First-principles data

Calculations on Se1 Te1 (space group P4/mmm) with r2SCAN (remark: doubtful: the cell and its end members may not have kept one structure) yield an enthalpy of mixing ΔH_mix with respect to pure Pm3̄m tellurium and Pm3̄m selenium of -25.41 meV per atom.